DFT results

YMg3Co8 (R3m) by DFT (r2SCAN) => states at the Fermi level 0.78 per eV per atom
Sc₂MgS (#160) by DFT (r2SCAN) => states at the Fermi level 0.75 per eV per atom
La3Ni2Sn3 (Cmcm) by DFT (r2SCAN) => states at the Fermi level 0.42 per eV per atom
CaLaAu₂ (#225) by DFT (r2SCAN) => states at the Fermi level 0.70 per eV per atom
Nd₂MgNi₂ (#127) by DFT (r2SCAN) => states at the Fermi level 0.69 per eV per atom
CaMgAu₆ (#25) by DFT (r2SCAN) => states at the Fermi level 0.28 per eV per atom
Y₂Fe₁₇N₃ (#194) by DFT (r2SCAN) => states at the Fermi level 0.41 per eV per atom
YRh₃Ge₂ (#194) by DFT (r2SCAN) => states at the Fermi level 0.36 per eV per atom
Ra₂EuTeO₆ (#225) by DFT (r2SCAN) => states at the Fermi level 0.10 per eV per atom
MgRuIn₂ (#63) by DFT (r2SCAN) => states at the Fermi level 0.25 per eV per atom
Zr₄GaGe₃ (#6) by DFT (r2SCAN) => states at the Fermi level 0.42 per eV per atom
Ca₃Pd₆Sn₅ (#59) by DFT (r2SCAN) => states at the Fermi level 0.43 per eV per atom
YMg₁₁Ni (#12) by DFT (r2SCAN) => states at the Fermi level 0.53 per eV per atom
WCrSi₂ (#99) by DFT (r2SCAN) => states at the Fermi level 0.28 per eV per atom
CrFeRu₂ (#123) by DFT (r2SCAN) => states at the Fermi level 0.92 per eV per atom
Ca2GaSnN (P21/m) by DFT (r2SCAN) => states at the Fermi level 0.090 per eV per atom
Ti₄NbAu₃ (#123) by DFT (r2SCAN) => states at the Fermi level 0.90 per eV per atom
AgIrAsO₆ (#163) by DFT (r2SCAN) => states at the Fermi level 0.33 per eV per atom
Sc2Co (C2/m) by DFT (r2SCAN) => states at the Fermi level 0.60 per eV per atom
CsHg₂ (#74) by DFT (r2SCAN) => states at the Fermi level 0.65 per eV per atom
CaAu₂Zn₂ (#139) by DFT (r2SCAN) => states at the Fermi level 0.39 per eV per atom
YRuGe (I4/mmm) by DFT (r2SCAN) => states at the Fermi level 0.38 per eV per atom
CuAgZn (#129) by DFT (r2SCAN) => states at the Fermi level 0.24 per eV per atom
Sc₅Ag₄Ga (#123) by DFT (r2SCAN) => states at the Fermi level 0.68 per eV per atom
hexagonal Y2Fe17 (P63/mmc) by DFT (r2SCAN) => states at the Fermi level 0.54 per eV per atom
Zr₂TaIn (#123) by DFT (r2SCAN) => states at the Fermi level 0.89 per eV per atom
Cd₆RhO₈ (#225) by DFT (r2SCAN) => states at the Fermi level 0.22 per eV per atom
Mg₃ScS₄ (#139) by DFT (r2SCAN) => states at the Fermi level 0.31 per eV per atom
Ca₂Pt₂Al₃Sn (#8) by DFT (r2SCAN) => states at the Fermi level 0.36 per eV per atom
La₂RhAl₇ (#115) by DFT (r2SCAN) => states at the Fermi level 0.34 per eV per atom
Pd₃SnTe (#26) by DFT (r2SCAN) => states at the Fermi level 0.45 per eV per atom
Hf₃CoB₇ (#63) by DFT (r2SCAN) => states at the Fermi level 0.26 per eV per atom